DFT results

When SiMe3(NMe2) adsorbed on bare diamond(100), with symmetric dimers (2×1) (coverage 0.99 per nm², intact) is calculated with r²SCAN+rVV10 (remark: a lower magnetic state wasn't used; at best metastable, as a reacted form is lower in r2SCAN+rVV10), the shortest nonbonded distance from adsorbate H to surface C is 2.72 Å.